{"formula": "trigonal CsFeS2O8", "sg": "P-3", "xc": "hybrid DFT (HSE06)", "remark": "not the ground state; doubtful", "calculated max. energy gap near EF [eV]": 3.706}
{"formula": "tetragonal ordered Hf0.5Ti2.5NbN4", "sg": "I4/mmm", "case": "Vac_Nb (q = 0), vs. pure elements, 32 atoms/cell", "xc": "DFT-PBEsol", "remark": "doubtful", "formation energy E_f [eV]": 2.2}
{"formula": "hexagonal intermetallic La3Y2Sn3", "sg": "P63/mcm", "case": "Vac_Sn (q = 0), vs. pure elements, 32 atoms/cell", "xc": "PET-OMAD-S (machine-learned potential)", "formation energy E_f [eV]": 2.8}
{"formula": "trigonal intermetallic RuCoCu2Al6", "sg": "P3m1", "case": "Vac_Cu (q = 0) (next to 8 Al and 3 Co), 30-site supercell", "xc": "DFT (r2SCAN)", "average nearest-neighbor outward relaxation at the defect site [Å]": 0.009, "displacement d_max of the most displaced host atom [Å]": 0.144}
{"formula": "monoclinic intermetallic Nb5Al", "sg": "C2/m", "case": "Ga_Al, substitution level 1/4", "xc": "r2SCAN+D3(BJ)+SOC", "D(E) averaged from about 0.4 eV below to about 0.4 eV above EF [states/eV per atom]": 0.872}
{"formula": "Pd3Pb2Te2", "sg": "Pmmn", "case": "neutral Pd vacancy (10-fold site), 28-atom cell, from the pure elements", "xc": "SevenNet-l3i5 (machine-learned potential)", "formation energy E_f [eV]": 0.6}
{"formula": "trigonal Pb6S5Te", "sg": "P-3m1", "case": "Bi_S (site 2 of 3), substitution level 1/15", "xc": "DFT (r2SCAN)", "remark": "doubtful: the moment doesn't fit the electron count, so bands are partly filled on this k-mesh", "net spin magnetisation per cell [Bohr magnetons]": 0.778, "maximum site-projected spin moment [Bohr magnetons]": 0.154}
{"formula": "rhombohedral SrLaBiZrO6", "sg": "R3", "xc": "DFT (r2SCAN)", "formation energy [eV atom⁻¹]": -3.0}
{"formula": "rhombohedral HfS2 (hafnium sulfide)", "sg": "R-3m", "xc": "mTASK", "calculated bandgap energy [eV]": 2.1, "expt.": "HfS2 (P-3m1): band gap 1.96 eV (n-type)"}
{"formula": "Hf2ZrNi", "sg": "P4/mmm", "case": "Ti substituting for Hf, 1 in 16", "xc": "HISS", "D(E) averaged from about 0.4 eV below to about 0.4 eV above EF [states/eV per atom]": 0.788}
{"formula": "orthorhombic intermetallic Ba2Pb", "sg": "Pnma", "xc": "r2SCAN+rVV10", "V/N [A^3/atom]": 44}
{"formula": "tetragonal intermetallic WRuNi2", "sg": "I4/mmm", "xc": "optPBE-vdW", "D(E) averaged from about 0.2 eV below to about 0.2 eV above EF [states/eV per atom]": 1.093, "mean Fermi velocity ⟨vF⟩ [10⁵ m/s]": 2.495}
{"formula": "hexagonal Ta2W3C5 (tantalum tungsten carbide)", "sg": "P-6m2", "case": "C_i (q = 0), vs. pure elements, 40 atoms/cell", "xc": "r2SCAN+D3(BJ)-ATM", "formation energy E_f [eV]": 0.0}
{"formula": "orthorhombic PbN2S2", "sg": "P212121", "case": "Vac_Pb (q = 0), vs. pure elements, 40 atoms/cell", "xc": "MACE-MPA-0 (machine-learned potential)", "remark": "doubtful: it includes the strain energy of another functional's geometry", "formation energy E_f [eV]": 1.7}
{"formula": "hexagonal Mo2Ga2C (molybdenum gallium carbide)", "sg": "P63/mmc", "case": "Re_Mo, substitution level 1/16", "xc": "DFT (r2SCAN)", "remark": "doubtful", "ΔE_sub [eV]": 0.6}
{"formula": "Nb5CrCN5", "sg": "Pm", "case": "Bi substituting for Nb (site 5 of 5), 1 in 10", "xc": "MS0", "remark": "not the ground state; doubtful: it includes the strain energy of another functional's geometry", "ΔE_sub [eV]": 6.4}
{"formula": "CrNi14Cu", "sg": "P4/mmm", "case": "neutral Ni vacancy (site 5 of 5), 32-atom cell", "xc": "DFT (r2SCAN)", "average nearest-neighbor outward relaxation at the defect site [Å]": -0.024, "displacement d_max of the most displaced host atom [Å]": 0.123}
{"formula": "trigonal Zr3PdAl3Ge2 (zirconium palladium aluminum germanide)", "sg": "P31m", "xc": "DFT-PBEsol", "D(E) averaged from about 0.4 eV below to about 0.4 eV above EF [states/eV per atom]": 0.646}
{"formula": "tetragonal intermetallic Au5Ag4", "sg": "I4/mmm", "xc": "DFT-PBEsol", "D(E) averaged from about 0.2 eV below to about 0.2 eV above EF [states/eV per atom]": 0.266}
{"formula": "rhombohedral CsYIn2Cl6 (cesium yttrium indium chloride)", "sg": "R3", "case": "Tl_In (site 2 of 2), substitution level 1/6", "xc": "DFT (LDA)", "remark": "doubtful: it includes the strain energy of another functional's geometry", "ΔE_sub [eV]": -0.4}
{"formula": "NbIr2Cu", "case": "(100) film, about 8 Å thick ({110} on the underlying tetragonal axes), with Pd for the outermost Cu", "xc": "DFT (r2SCAN)", "calculated bandgap energy [eV]": 0.0}
{"formula": "MnFe4Pt4Ni", "sg": "P4mm", "case": "Ru substituting for Fe (site 2 of 4), 25% Ru", "xc": "PBEsol+DMFT", "remark": "not the ground state", "highest long-lived on-site d-electron moment in the paramagnetic (PM) phase [Bohr magnetons]": 3.691, "maximum instantaneous local moment of a d shell [Bohr magnetons]": 3.825}
{"formula": "orthorhombic ordered Sn0.25Ge0.75", "sg": "Pmm2", "xc": "DFT (LDA)", "D(E) averaged from about 0.2 eV below to about 0.2 eV above EF [states/eV per atom]": 0.051}
{"formula": "LiScSi2O6 pyroxene", "sg": "C2/c", "case": "(001) surface plane, slab thickness = 5.0 Å", "xc": "DFT-PBEsol", "specific surface energy [J m⁻²]": 1.4}